Calculations on a neutral Ta-on-Nb antisite in ordered Ta0.6Nb0.4C (C2/m) (cell size N_atoms = 30) with DFT-PBEsol yield a mean radial shift ⟨Δr⟩ of the defect's first neighbours (negative if inward) of -0.012 Å and a maximum atomic displacement in the host lattice of 0.013 Å.
With DFT-PBEsol, we obtain for ordered Ge0.7Sn0.3 (Imm2) an atomic volume of 26.1 A^3/atom.